Computed values

Formula & Symmetry & Method & Result \\
\hline
Y2Ir3CuSi4 & P-4m2 & r²SCAN & interband ε2 (3 eV) 7.3; interband ε2 (5 eV) 8.2 \\
La4PtGa12 & Im-3m & r²SCAN & computed band gap with spin-orbit coupling 0.00 eV \\
V4Ru5Ir & C2/m & r²SCAN & formation energy -0.32 eV per atom \\
monoclinic Na$_{2}$PdF$_{5}$ & C2/m, monoclinic & r²SCAN & electron density of states mass 6.9 m_e; effective density of conduction states at 300 K 4.6e+20 per cm³; distance to the next conduction band of its spin 0.11 eV; hole mass 0.58 m_e; hole density of states mass 5.0 m_e; effective density of valence states at 300 K 2.8e+20 per cm³ \\
hexagonal Sc$_{3}$NiRh$_{2}$Ga$_{3}$ & P$\bar{6}$2m, hexagonal & r²SCAN & states at the Fermi level per eV per atom of its element (Sc 3d) 0.56; states at the Fermi level per eV per atom of its element (Ni 3d) 0.47; states at the Fermi level per eV per atom of its element (Rh 4d) 0.30; states at the Fermi level per eV per atom of its element (Ga 4s) 0.031; states at the Fermi level per eV per atom of its element (Ga 4p) 0.53 \\
tetragonal GdZnSn$_{2}$ & P4/nmm, tetragonal & r²SCAN & plasma frequency 4.40 eV; rms Fermi velocity 6.89 ×10⁵ m/s; resistivity times mean free path 18.7 ×10⁻¹⁶ Ω m²; lowest plasma frequency 3.65 eV; highest plasma frequency 4.74 eV; resistivity times mean free path along best axis 16.9 ×10⁻¹⁶ Ω m² \\
triclinic C$_{18}$H$_{22}$N$_{2}$O$_{10}$ & P$\bar{1}$, triclinic & r2SCAN+rVV10 shifted to the HSE06 gap & onset of direct absorption at 1 per μm 3.24 eV; computed onset above band gap 0.05 eV; onset of direct absorption at 10 per μm 3.45 eV; direct absorption at 589 nm 0.00 per μm; efficiency of an ideal solar cell 0.5 μm thick by direct absorption 2.3 % \\
tetragonal CeCd & P4/mmm, tetragonal & r²SCAN & log moment slope with log volume 0.38; hydrostatic bulk modulus 44.0 GPa \\